AlGa2LaOP4Zn [R3m, No. 160] was studied in HSE06 hybrid DFT, where its net magnetization equals 0.00 μB per atom.

Within HSE06 hybrid DFT, Ru2WZn [Fm-3m, No. 225] is found to have a net magnetization of 0.00 μB per atom.

B2 RuV was studied in GGA-PBEsol, where its net magnetization equals 0.00 μB per atom.

Ca2GaIn2O8Sc [C2/m, No. 12] was studied in HSE06 hybrid DFT, where its net magnetization equals 0.00 μB per atom.

Na2LiMgB6C6 [P312] was studied in r2SCAN meta-GGA, where its net magnetization equals 0.00 μB per atom.

AuBa3IrRa3 [R3, No. 146] was studied in r2SCAN meta-GGA, where its net magnetization equals 0.00 μB per atom.

Within r2SCAN meta-GGA, Al2As4GeZn [I-42m, No. 121] is found to have a net magnetization of 0.00 μB per atom.

Gd2O7Si2 [C2/m, No. 12] was studied in r2SCAN meta-GGA, where its net magnetization equals 0.00 μB per atom.

AtI [Cmc2_1, No. 36] was studied in r2SCAN+D4, where its net magnetization equals 0.00 μB per atom.

YFe3RhAs12 [R-3] was studied in r2SCAN meta-GGA, where its net magnetization equals 0.00 μB per atom.

O21Sc4Si6Y2 [C2/m, No. 12] was studied in r2SCAN meta-GGA, where its net magnetization equals 0.00 μB per atom.

Within r2SCAN+U+rVV10, Cl6VW [P-31m, No. 162] (remark: the magnetic order is undecided) is found to have a net magnetization of 0.00 μB per atom.